Calculated properties

crystal & case & theory & remark & net GPC (Cu, 200 °C) [atoms/nm²] \\
\hline
thermal ALD of Cu on Cu(111) from Cu(P(CH₃)₃)Cp, then (CH₃)₂NNH₂ & doses: 10 Pa for 2 s then 100 Pa for 10 s, with 5 s purges & a mean-field microkinetic model on r2SCAN+rVV10//rev-vdW-DF2 (worse than guessing on published processes) & this model missed its lab check; the precursor already loosens a ligand as it lands; the model has no sink for the precursor's carbon, so any that stays limits growth; no growth of Cu, with solid C favoured; that may be false, as this functional puts deposition too far uphill & 0.017 \\